Calculated properties

We ran HSE06 ΔSCF on r2SCAN+rVV10 geometries on a surface O atom (bonded to Si, and to Hf of the adsorbate; 0.4 Å below the adsorbate-free surface's top heavy atom) beside the adsorbed product of the step Hf-O-H* + SiMe3(NMe2) → Hf-O-SiMe3* + HNMe2 (earlier: HfCl4 binds at O-H and loses Cl as HCl, then H2O replaces the grafted group's Cl with OH, releasing HCl (three times)) on α-cristobalite SiO2(101) with 4.9 single silanols per nm² (coverage 0.61 per nm²) (remark: its lab check passed, but had no case like this; the product may have lower forms) and found that its binding energy E_b of the oxygen 1s level with respect to the vacuum level of the surface without adsorbates (calibrated to one measured line) is 537.09 eV and its O 1s binding energy shift relative to the substrate peak is -0.86 eV.
We ran r2SCAN ΔSCF on r2SCAN+rVV10 geometries on an O atom (in C6H18HfN3O3; bonded to C, O and Hf) of the adsorbed product of the step O-Hf(NMe2)3* + O3 → O-Hf(NMe2)2(NMeCH2-OOOH)* (earlier: Hf(NMe2)4 binds at O-H and loses NMe2 as HNMe2) on hydroxylated m-HfO2(-111) slab with 2.3 singly coordinated and 2.3 bridge-bonded OH groups per nm² of surface (coverage 0.76 per nm²) (remark: its lab check passed, but had no case like this; the product may have lower forms; less sure, as electrons probably drifted into a level that the hole pulls down) and found that its binding energy E_b of the oxygen 1s level with respect to the vacuum level of the surface without adsorbates (calibrated to one measured line) is 538.28 eV, its O 1s binding energy shift relative to the substrate peak is 3.08 eV and its O 1s XPS shift due to final-state effects, measured from the substrate's own peak is 0.28 eV.
When a surface O atom (bonded to 2 Al, and to Hf of the adsorbate; accepting an H bond from O; 0.1 Å above the adsorbate-free surface's top heavy atom) beside the adsorbed product of the step O-H* + Hf(MeCp)2Me(OMe) → O-Hf(MeCp)2(OMe)* + CH4 on hydroxylated (0001) surface of α-Al2O3 with a bridging OH density of 15.3 nm⁻² (coverage 0.73 per nm²) is calculated with PBEsol ΔSCF on r2SCAN+rVV10 geometries (remark: its lab check passed, but had no case like this; the product may have lower forms), the binding energy E_b of the oxygen 1s level with respect to the vacuum level of the surface without adsorbates (calibrated to one measured line) is 533.65 eV and the O 1s binding energy shift relative to the substrate peak is -0.69 eV.